## rutile titania, substitutional Ru impurity at the Ti site, spin magnetic moments of 2 and 1 μB in charge states 0 and -1, respectively
r2SCAN + one-dimensional multiphonon theory with HSE06 coupling results
remark: depends on the cell's size; the host also self-traps holes; other routes probably dominate; such values missed their lab check badly, and real capture can be far faster
direct MPE hole capture cross section at room temperature (initial charge -1): 5.3e-23 cm²

## p(2×2)-O/Ir(111) (0.25 ML, fcc hollow), C atom (bonded to 3 H and N; one of 8 alike) of intact adsorbed Zr(NMe2)4, surface concentration Γ = 0.98 nm⁻²
PBEsol ΔSCF on r2SCAN+rVV10 geometries results
remark: not checked against measurements
core-level C 1s binding-energy shift (relative to C bonded to 3 H and N in gaseous Zr(NMe2)4, a mean over 8 such atoms, after adding the adsorbate-free surface's work function): -0.72 eV

## the gas-phase ligand exchange AlHCl2 + SiH4 → AlH2Cl + SiH3Cl
ωB97X-D3(BJ) results
distance between the Al and Cl atoms of the reacting bond in the first reactant: 2.08 Å
first-reactant Mayer bond order for the Al–Cl bond that undergoes reaction: 1.23
Hirshfeld partial charge on the Al atom of the first reactant: 0.54 e
length of the reacting Si–H bond in the second reactant: 1.48 Å
Mayer bond order of the second reactant's reacting silicon–hydrogen bond: 0.96
Hirshfeld (stockholder) charge of silicon in the second reactant: 0.29 e

## bare α-Al2O3(0001) slab, band of the rock of CH3 bonded to Si (the highest in wavenumber of 4 such; 3 modes per cell) at the reacting site after the step SiMe3Cl → SiMe3* + Cl*, slab model with a cell area of 1.4 nm²
r2SCAN+rVV10 results
remark: such values missed their lab check in r2SCAN+rVV10; other bonds also changed, which the equation doesn't show; the product may have lower forms
ω_harm (intensity-weighted mean): 860 cm⁻¹
ω_harm (D in place of H): 729 cm⁻¹

## Mg on a Ni site at the Σ9 (221)[1-10] symmetric tilt grain boundary of CsCl-structured NiAl, one solute per 0.74 nm² of boundary area
PBEsol results
remark: not checked against measurements
E_seg,min (from a substitutional site in bulk NiAl, negative if bound): -0.62 eV

## bare Pt(111), ordered monolayer of the phosphonic acid C8H19O3P (R-PO(OH)2 → RPO3H* + ½ H2, R = octyl), 4.28 molecules per nm², 2 per cell
rev-vdW-DF2 results
remark: not checked against measurements
work function of the bare surface: 5.99 eV

## α-cristobalite SiO2(101) with a single-silanol density of 4.9 nm⁻², band of the Hf-O stretch of O bonded to B and Hf (one mode per cell) at the reacting site after the step B-O-H* + HfCl4 → B-O-HfCl3* + HCl (earlier: BCl3 binds at O-H and loses Cl as HCl, then H2O replaces the grafted group's Cl with OH, releasing HCl (twice)), slab model with a cell area of 1.6 nm²
PBEsol results
remark: the product may have lower forms
mean bond length ⟨r⟩ of the stretching bonds: 2.064 Å

## hexagonal gallium(III) nitride, substitutional Li impurity at the Ga site adjacent to a H interstitial, charge 0, spin 1/2, about Cs symmetry, nucleus: Ga with 4 N at 1.92 to 1.94 Å, 1.94 Å from the atom with the most spin, mean of 2 alike
PBEsol on HSE06 geometries results
remark: the isotropic part lacks core polarization
isotropic hf interaction constant a of ⁶⁹Ga: -63.6 MHz
dipolar hyperfine coupling T(⁶⁹Ga) (A∥ = A_iso + 2T): 2.17 MHz

## F-terminated Si(100)-(2×1) (one F per dimer atom), etch step Cl2(g) → Cl (on a further Si and a further Si) + Cl (on the site's own Si), with the surface's Si-Si parted (the first reaction of Cl2 near the Si-Si back bond of (*Si)2SiF2; once the site has reacted with 1 F2), lateral cell size: 1.18 nm²
HSE06-D3(BJ)//r2SCAN+rVV10 results
remark: its k-points omit Γ, so the gap may be too wide
calculated thin-slab energy gap before the reaction step, taking surface states into account: 1.91 eV
energy of the highest occupied state of the initial slab, referenced to vacuum: -7.13 eV
slab LUMO energy vs. vacuum before the reaction step: -5.22 eV
calculated energy gap Eg of the thin slab with its surface states at the transition state: 1.73 eV
calculated HOMO–LUMO gap of the thin slab with the reaction products adsorbed, including surface states: 1.50 eV

## zinc-blende gallium(III) arsenide (#216), Ga vacancy adjacent to a H interstitial, charge -2, C3v symmetry, local vibrational mode: the 2nd highest of 2, a bend or wag of H across its bond to As, 2-fold degenerate
HSE06 at r2SCAN's lattice results
harmonic wavenumber for a supercell of 64 lattice sites with single-k-point sampling: 556 cm⁻¹

## amorphous In-Ga-Zn oxide (In:Ga:Zn = 2:3:1), O atom (bonded to 1 In and 2 Ga; 2.46 Å from the defect) at an O vacancy with one H 4.2 Å away (charge -1; as H on metal; the missing O was bonded to 2 In and 2 Ga; the metals nearest to the vacant site are In at 1.6 Å, Zn at 1.8 Å, Ga at 1.9 Å, Ga at 3.1 Å and Ga at 3.6 Å)
r2SCAN results
remark: such values missed their lab check; a learned potential made the glass; it may ionize in a larger cell; metals trap two of the electrons, and in HSE06 such forms are almost never as stable as charge +1
¹⁷O C_Q: 5.48 MHz
asymmetry ηQ of the quadrupole coupling tensor: 0.20

## Cu (Fm-3m), in tension along [211], other stresses relaxed
RPBE results
remark: not checked against measurements; in r2SCAN an instability sets in before the peak
ε_eng at peak tensile stress: 20 %

## third transition state in the aqueous cleavage of the Si-H bond of SiH3-H by water (helped by NH3), 3 further explicit waters, etchant at 1 mol/L, associative path; at this point: H transfer
ωB97M-V/SMD//B3LYP-D4 results
net atomic charge of the silicon centre from intrinsic atomic orbitals: 1.01 e
IAO charge q(H) of the leaving atom: -0.46 e

## clean (110) surface of molybdenum, band of the Al-C stretch of CH3 bonded to Al (mixed with the rock of CH3 bonded to Al; one mode per cell) at the reacting site after the step AlMe2(OiPr) → AlMe(OiPr)* + Me*, slab model with a cell area of 1.1 nm²
r2SCAN+rVV10 results
remark: such values missed their lab check in r2SCAN+rVV10; the product may have lower forms
harmonic vibrational frequency: 642 cm⁻¹

## HfZrO4 (Pc), C on O's site next to Sr on Hf's site, polar orthorhombic phase, Hf and Zr in alternate (001) planes, charge +1, spin 1/2, on the O site with 2 Hf and 2 Zr at a mean 2.19 Å, about C1 symmetry, nucleus: Hf with 6 O at 2.04 to 2.18 Å and 1 C at 2.36 Å, 2.36 Å from the atom with the most spin
PBEsol on HSE06 geometries results
remark: this charge is never the stable one; the isotropic part lacks core polarization
¹⁷⁷Hf isotropic hyperfine parameter a_iso: 5.00 MHz
¹⁷⁷Hf anisotropic hyperfine parameter b (A∥ = a + 2b): 3.87 MHz

## β-Ga2O3:Te (C2/m) with [Te] = 1.6×10²¹ cm⁻³ (4.17% of the Ga sites), neutral dopants periodically arranged on Cs sites with 6-fold oxygen coordination, undoped lattice constants from r2SCAN, SOC omitted
r2SCAN results
remark: not checked against measurements; another form is close in energy, and other methods may prefer it
change in VBM energy due to doping, with the host atom cores as reference: -0.032 eV
remaining spectral weight at the top of the valence band: 93 %
fraction of the valence band edge state on tellurium: 0.1 %
Ev(minority spin) − Ev(majority spin): 0.013 eV